Calculated properties

compound; space group; theory; calculated E_gap [eV]
PbLiCsSe2; C2/m; HSE06; 2.16